* S-substituted cubic BN (F-43m) ([S] = 5.3×10²¹ cm⁻³, 6.25% of N sites), periodically repeated neutral dopants, lattice constants fixed at the undoped r2SCAN values, no SOC: r²SCAN (remark: not checked against measurements) average energy of the resonant S d level in the conduction band (VBM = 0) 7.55 eV, lowest energy of the sulfur d level in the conduction band, referenced to the top of the valence band 7.32 eV, upper edge of the S d level in the conduction band relative to the VBM 7.81 eV, filling fraction of the S d band within the conduction band 0.0 %, projection of the conduction-band S d level onto the S atom 34 %